cubic CuGeIn (F4̄3m) was studied in DFT-LDA, where its computed E_g equals 0.00 eV. Within r2SCAN meta-GGA, BaLi2Te2 (I4/mmm) is found to have a computed E_g of 1.71 eV. Within HSE06 hybrid DFT, tetragonal Al₂CuPd (P4/mmm) (constrained to the PdCuZn₂ lattice) is found to have a computed E_g of 0.00 eV. monoclinic ordered Zn₀.₅Cd₀.₅Se₀.₇₅Te₀.₂₅ (Pm) was studied in evGW0@r2SCAN, where its computed E_g equals 1.41 eV. Within HISS, WRu3Si4 (R3) is found to have a computed E_g of 0.00 eV. orthorhombic HfNi₅ (Cmmm) (under biaxial strain of +1.5% in the (100) plane) was studied in r2SCAN meta-GGA, where its computed E_g equals 0.00 eV. Within r2SCAN meta-GGA, monoclinic N₃TiW₂ (Cm) is found to have a computed E_g of 0.00 eV. Within r2SCAN meta-GGA, hexagonal BaPdTe (P6̄m2) is found to have a computed E_g of 0.00 eV.